Within r2SCAN, the (001) surface of AgInBi (Immm) (11.7 Å film) is found to have a nearest-neighbor distance averaged over all atoms of 2.952 Å, a distance between the top and bottom atomic planes of the slab of 10.27 Å and a minimum interatomic distance of 2.886 Å.
Within MACE-MPA-0 (machine-learned potential), Ag3Ti3Hf3Hg2Mg (Cmm2, #35) is found to have a bulk modulus B_0 of 84 GPa.
Within r2SCAN, Mo4W4Nb5Ta (Amm2, #38) is found to have a calculated electronic band gap of 0.00 eV.
Within HSE06, AuMg7C12 (P1, #1) (mid pair) (remark: doubtful: it includes the strain energy of another functional's geometry) is found to have an energy change ΔE on forming the pair from isolated defects of -0.658 eV.